Simulation summary

compound  symmetry  functional  result
bismuth zinc chromium oxide (Bi2ZnCrO6)  P1  r2SCAN+U  stiffness coefficient c24 -14.0 GPa; stiffness coefficient c25 -0.7 GPa; stiffness coefficient c26 -22.2 GPa; stiffness coefficient c34 -31.6 GPa; stiffness coefficient c35 -7.2 GPa; stiffness coefficient c36 -2.7 GPa
intermetallic Pt6CuAl  P4/mmm  r²SCAN  distance between the nearest platinum and aluminum atoms 2.74 Å; distance between the nearest platinum and copper atoms 2.74 Å; NN Pt–Pt separation 2.74 Å
AlTi2Te4  C2/m  r²SCAN  distance between the nearest titanium and tellurium atoms 2.76 Å; distance between the nearest aluminum and tellurium atoms 2.77 Å
Ni3Zn2As  R-3m  r²SCAN  electric field gradient V_zz at Ni 4.62 ×10²¹ V/m²; EFG asymmetry parameter η at the Ni site 0.42; magnitude of the Ni quadrupole coupling constant 18.1 MHz; maximum nickel nuclear quadrupole resonance (NQR) frequency 9.30 MHz; electric field gradient V_zz at Zn -4.39 ×10²¹ V/m²; EFG asymmetry parameter η at the Zn site 0.00